Calculated properties

rev-vdW-DF2 run on tetragonal HfTaB2 in P4/mmm, #123, using the HfTaC2 cell parameters finished: D(E) averaged from about 0.2 eV below to about 0.2 eV above EF = 0.286 states/eV per atom, mean magnitude of the group velocity on the Fermi surface = 8.266 10⁵ m/s
GGA-PBE run on monoclinic AlAg in C2/m, #12 finished: D(E) averaged from about 0.2 eV below to about 0.2 eV above EF = 0.373 states/eV per atom, mean magnitude of the group velocity on the Fermi surface = 9.295 10⁵ m/s
TPSS run on Ti2V2Si3Pd in Pm, +2% uniaxial strain along [001] finished: D(E) averaged from about 0.2 eV below to about 0.2 eV above EF = 0.710 states/eV per atom
PW91 run on hexagonal MnTe (manganese telluride) in P63/mmc, #194, at 3 gigapascals (remark: doubtful) finished: D(E) averaged from about 0.2 eV below to about 0.2 eV above EF = 0.475 states/eV per atom
r²SCAN+rVV10 run on TiNiAl4 in Amm2, +4.5% shear strain between [100] and [001] finished: D(E) averaged from about 0.2 eV below to about 0.2 eV above EF = 0.488 states/eV per atom, E(ε) − E(0) = 9.063 meV/atom, shear stress σs = 4.494 GPa
r2SCAN meta-GGA run on CoNi3SiGe3 in Pm finished: D(E) averaged from about 0.2 eV below to about 0.2 eV above EF = 0.289 states/eV per atom
r2SCAN meta-GGA run on orthorhombic AuGa3 in Amm2, #38, shear strain of +1.5% between the [010] and [100] directions finished: D(E) averaged from about 0.2 eV below to about 0.2 eV above EF = 0.330 states/eV per atom, mean magnitude of the group velocity on the Fermi surface = 11.01 10⁵ m/s
WC run on rhombohedral AgFeO2 (silver ferrite) in R-3m, #166 finished: D(E) averaged from about 0.2 eV below to about 0.2 eV above EF = 0.838 states/eV per atom, mean magnitude of the group velocity on the Fermi surface = 1.198 10⁵ m/s, spin polarization near the Fermi level = -90.59 %, maximum local spin moment = 1.004 μB
RPBE+D3 run on In3GaSb4 in P3m1 (remark: doubtful) finished: D(E) averaged from about 0.2 eV below to about 0.2 eV above EF = 0.025 states/eV per atom
PW91 run on CsCl-type nitinol finished: D(E) averaged from about 0.2 eV below to about 0.2 eV above EF = 1.415 states/eV per atom
GGA-PBEsol run on trigonal TaWN2 in P3m1, #156, -1.6% (0001) biaxial strain finished: D(E) averaged from about 0.2 eV below to about 0.2 eV above EF = 0.629 states/eV per atom, E(ε) − E(0) = 6.340 meV/atom, mean in-plane stress σ∥ (positive = tensile) = -5.306 GPa
GGA-PBEsol run on tetragonal TaVN in P4/nmm, #129 finished: D(E) averaged from about 0.2 eV below to about 0.2 eV above EF = 0.430 states/eV per atom, isotropic shear modulus μ (Hill approximation) = 165.7 GPa, Young's modulus (Voigt–Reuss–Hill average) = 420.3 GPa, elastic stiffness constant C11 = 538.2 GPa, elastic stiffness constant C12 = 241.3 GPa, elastic stiffness constant C13 = 169.0 GPa